Calculated properties

formula  space group  system  functional  result
tetragonal InGa3N4  P-4m2  +0.75% [100] uniaxial strain  DFT-PBEsol  strain energy 0.427 meV per atom; σ (uniaxial, tension positive) 1.752 GPa
orthorhombic La3YBi4  Cmmm  shear strain of +2.25% between the [100] and [001] directions  PET-OMat-S (machine-learned potential)  strain energy 2.718 meV per atom; τ 1.084 GPa